According to PET-OMat-S (machine-learned potential), Co3Ni3GeSi5 (Pmm2) (-1.5% biaxial strain in the (001) plane, other dimensions held) has a strain energy per atom of 6.580 meV/atom and an average in-plane normal stress (+ tensile, − compressive) of -6.220 GPa.
At the PET-MAD-S 1.6+D3(BJ) (machine-learned potential) level, FrCu₃S₂ (P3̄m1, No. 164) (remark: doubtful: it relaxed to a cell whose proportions differ from the given one's by over 8%; without LO-TO splitting) shows a maximum zone-center phonon frequency (no LO-TO splitting) of 407 cm⁻¹.
At the PBEsol level, HfPd₅ (Cmmm, No. 65) shows a volume of 15 Å³/atom.
According to PET-OMat-S (machine-learned potential), Ba₅Sr₃Ca₂Zn₂ (I4mm, No. 107) (I4mm order with 47% unlike pairs) has an energy relative to the Imm2 ordering of -5.148 meV/atom.
At the r2SCAN level, Ca₅Pt₂Sn (I4/mcm, No. 140) shows a volume of 28 Å³/atom.
According to BLYP, Fe2S3 (P-31c) (remark: doubtful: it includes the strain energy of another functional's geometry) has a relative total energy (C2/m phase taken as zero) of -75.83 meV/atom.
According to HSE06, NbNi₂Al₈ (Immm, No. 71) (+4.5% biaxial strain in the (100) plane) has a computed VBM–CBM gap of 0.0 eV.
According to PET-OMat-S (machine-learned potential), Ag7Ni2 (Fmmm) has a shear modulus (VRH average) of 29.51 GPa, an E_VRH of 80.67 GPa, a relative total energy (I4/mmm phase taken as zero) of 13.94 meV/atom, an isotropic Poisson ratio (VRH) of 0.367, a longitudinal wave velocity of the polycrystalline aggregate of 3.755 km/s and a transverse acoustic velocity vT in polycrystalline form of 1.722 km/s.
According to vdW-DF3-opt1, YPdAl₅ (P4/mmm, No. 123) has a ΔHf of -0.6 eV/atom.
According to r²SCAN+rVV10, Mo2Co5NiAl4 (I4/mmm) has a ΔHf of -0.3 eV/atom.
According to SevenNet-l3i5 (machine-learned potential), Cu9Se8 (Fm-3m) has a lowest ω_opt(Γ) (< 0 if imaginary) of 15.86 cm⁻¹.
At the HSE06 level, Ti₂Nb₃CrN₆ (P3m1, No. 156) shows a net magnetic moment μ of 0.2 μB per atom.